Computed values

[PET-OMat-S (machine-learned potential)] rutile vanadium(IV) oxide, (001) surface plane, film 7.1 angstroms in thickness: surface energy per unit area = 1.5 J m⁻²
[DFT (r2SCAN)] Ta3Hf3Ti2Si8 (space group Pmm2, No. 25): calculated VBM–CBM gap = 0.0 eV
[DFT (PBE)] BiSb3SeTe5 (space group Cm, No. 8), (010) surface plane, film 4.3 angstroms in thickness: valence band maximum below the vacuum level = 5.0 eV
[PW91] α′-CoFe: magnetic moment = 2.2 μ_B/atom; vs lab value: saturation moment per atom = 2.5 μB (0 K)
[MACE-MPA-0 (machine-learned potential)] Zr2NbMoC4 (space group C2/m, No. 12), (010) surface plane, film 4.8 angstroms in thickness: surface energy per unit area = 2.9 J m⁻²
[DFT (LDA)] Rh3AgCu4 (space group P3m1, No. 156), Mn_Cu center (next to 6 Cu and 6 Rh), 25% Mn-doped: DOS near EF (about ±0.4 eV) = 0.828 states/eV per atom, total magnetization of the cell = 0.001 μ_B
[DFT (PBE)] Bi2O2Te (bismuth oxytelluride) (space group I4/mmm, No. 139), (101) surface plane, film 11.5 angstroms in thickness: calculated smallest direct gap = 0.705 eV
[DFT (r2SCAN)] CdSb (cadmium monoantimonide) (space group Pbca, No. 61): unit cell dimension a = 6.544 angstrom, lattice parameter b = 8.330 angstrom, unit-cell edge length c = 8.634 angstrom, calculated density = 6.611 g/cm3, mean distance to the closest neighbouring atom = 2.828 angstrom, min. internuclear distance = 2.827 angstrom; vs lab value: a = 6.47 Å (300 K, on the paper's own axes), density = 6.92 g/cm³ (300 K)